Computed values

bilayer of α-In2Se3-type In2S3 (fourfold side up) on α-In2Se3-type In2S3 (fourfold side down) in AbBcA AcBbA stacking, at +2% biaxial strain, sites lettered from the bottom, anions in capitals by optB86b-vdW (remark: not checked against measurements) -> E$_{tot}$ − E$_{tot}$(AbBcA BaCcB stacking) 114.10 meV per unit cell, interlayer gap Δz between the interfacial atomic planes 3.703 Å